Simulation summary

Task: estimate the HSEsol result for Cd₃Zn₂S₃TeSe (space group P1) (remark: doubtful: it includes the strain energy of another functional's geometry).
Answer: mixing energy relative to Cd₃Zn₂S₃Se₂ and Cd₃Zn₂S₃Te₂ in the Cm structure 2.750 meV per atom